With SCAN, we obtain for cubic SrTiO3 [Pm-3m] (+0.5% uniaxial strain along [111]) (remark: doubtful: it includes the strain energy of another functional's geometry) a strain energy E_s of -1.349 meV per atom.
With GGA-PBEsol, we obtain for Au3Ag4In5 [Cm] (-2.25% biaxial strain in the (010) plane) (remark: doubtful) a strain energy E_s of 9.309 meV per atom.
With rev-vdW-DF2, we obtain for GeBi3SbTe7 [P3m1] (-3% biaxial strain in the (0001) plane) a strain energy E_s of 13.58 meV per atom and a mean in-plane stress σ_∥ (positive = tensile) of -2.197 GPa.
With MACE-MPA-0 (machine-learned potential), we obtain for the iron cobalt platinum boride FeCoPt₂B₄ [Pm, monoclinic] (biaxial ε_∥ = +0.8%, (100) plane) (remark: doubtful: it relaxed to a cell whose proportions differ from the given one's by over 8%) a strain energy E_s of 0.838 meV per atom and a mean in-plane stress σ_∥ (positive = tensile) of 1.673 GPa.
Calculations on the tantalum niobium nitride Ta₂Nb₃N₅ [P6̄m2, hexagonal] (biaxial ε_∥ = -2.25%, (0001) plane) with r²SCAN yield a strain energy E_s of 28.64 meV per atom and a mean in-plane stress σ_∥ (positive = tensile) of -19.58 GPa.
Calculations on a sheet of GeSSe (-1.6% biaxial strain in its plane) with GGA-PBEsol yield a strain energy E_s of 5.762 meV per atom.
Calculations on orthorhombic tridymite (silica) [C222₁, orthorhombic] (biaxial ε_∥ = -2%, (001) plane) with Vashishta (force field) yield a strain energy E_s of 2.489 meV per atom and a mean in-plane stress σ_∥ (positive = tensile) of -1.429 GPa.
Calculations on HfTiO4 [I-4m2] (+1.6% biaxial strain in the (001) plane) with DFT-LDA yield a strain energy E_s of 5.739 meV per atom and a mean in-plane stress σ_∥ (positive = tensile) of 4.867 GPa.
Calculations on the tin tungsten oxide SnWO₅ [Pm, monoclinic] (biaxial ε_∥ = +1.5%, (010) plane) with GGA-PBE yield a strain energy E_s of 4.815 meV per atom and a mean in-plane stress σ_∥ (positive = tensile) of 3.740 GPa.
With MACE-MPA-0 (machine-learned potential), we obtain for Zr₂Hf₃CN₄ [R3m, rhombohedral] (biaxial ε_∥ = +2%, (101̄0) plane) a strain energy E_s of 14.02 meV per atom and a mean in-plane stress σ_∥ (positive = tensile) of 9.045 GPa.
Calculations on polar orthorhombic hafnia [Pca2₁, orthorhombic] (uniaxial strain ∥ [100]: +1%) with PET-MAD-S 1.6 (machine-learned potential) yield a strain energy E_s of 1.027 meV per atom and a uniaxial stress (+ tensile, − compressive) of 2.957 GPa.
With CHGNet 0.3.0 (machine-learned potential), we obtain for zinc-blende boron nitride (uniaxial strain ∥ [111]: -3%) a strain energy E_s of 10.70 meV per atom and a uniaxial stress (+ tensile, − compressive) of -20.01 GPa.
Calculations on HfNbO4 [P-4m2] (-1% uniaxial strain along [001]) with PET-OMat-S (machine-learned potential) yield a strain energy E_s of 0.783 meV per atom and a uniaxial stress (+ tensile, − compressive) of -2.278 GPa.
With PET-OMAD-S (machine-learned potential), we obtain for tetragonal RhTi (-3% equibiaxial strain in (110), other strain components zero) a strain energy E_s of 36.46 meV per atom and a mean in-plane stress σ_∥ (positive = tensile) of -14.52 GPa.
Calculations on magnesium orthogermanate [P3̄m1, trigonal] (uniaxial strain ∥ [112̄0]: -0.8%) with rigid-ion Morse (force field) yield a strain energy E_s of 0.213 meV per atom and a uniaxial stress (+ tensile, − compressive) of -0.761 GPa.
With GGA-PBE, we obtain for ZnCd₂S₂Se [P3m1, trigonal] (uniaxial strain ∥ [112̄0]: +3.6%) a strain energy E_s of 5.109 meV per atom and a uniaxial stress (+ tensile, − compressive) of 1.883 GPa.
Calculations on the hafnium zirconium titanium nitride HfZrTi₂N₂ [P2₁, monoclinic] (biaxial ε_∥ = -2.4%, (010) plane) with PET-OMat-S (machine-learned potential) yield a strain energy E_s of 11.67 meV per atom and a mean in-plane stress σ_∥ (positive = tensile) of -3.669 GPa.
With PET-OMAD-S (machine-learned potential), we obtain for SnSi₇C₈ [R3m, rhombohedral] (uniaxial [112̄0] strain of +2%, laterally clamped) a strain energy E_s of 5.544 meV per atom and a uniaxial stress (+ tensile, − compressive) of 7.974 GPa.
With PET-OMat-S (machine-learned potential), we obtain for magnesium phosphide [P3̄m1, trigonal] (+1% equibiaxial strain in (0001), other strain components zero) a strain energy E_s of 2.021 meV per atom and a mean in-plane stress σ_∥ (positive = tensile) of 1.609 GPa.
With GFN1-xTB (tight binding), we obtain for Ge₅Si₃ [P3m1, trigonal] (uniaxial [112̄0] strain of +1%, laterally clamped) a strain energy E_s of 0.926 meV per atom and a uniaxial stress (+ tensile, − compressive) of 1.245 GPa.
With GGA-PBEsol, we obtain for SnGe₇Si₄ [P3m1, trigonal] (biaxial ε_∥ = +1%, (0001) plane) a strain energy E_s of 2.160 meV per atom and a mean in-plane stress σ_∥ (positive = tensile) of 1.550 GPa.
Calculations on titanium nitride (biaxial ε_∥ = +3.6%, (001) plane) with GFN1-xTB (tight binding) yield a strain energy E_s of 27.69 meV per atom and a mean in-plane stress σ_∥ (positive = tensile) of 11.45 GPa.
With MACE-MPA-0 (machine-learned potential), we obtain for β-silicon nitride (biaxial ε_∥ = +0.75%, (112̄0) plane) a strain energy E_s of 1.729 meV per atom and a mean in-plane stress σ_∥ (positive = tensile) of 3.452 GPa.
With MACE-MPA-0 (machine-learned potential), we obtain for the gallium aluminum nitride Ga₃AlN₄ [Pm, monoclinic] (strained +4.5% in shear between [010] and [001]) a strain energy E_s of 7.469 meV per atom and a shearing stress (τ) of 4.673 GPa.